Computed values

optB88-vdW gives TaWSe4 [P-6m2] a calculated band gap of 0.00 eV.
PBE0@PBE predicts that CdSnO2 [P2_1/m] (under 4 GPa) has a calculated band gap of 1.53 eV.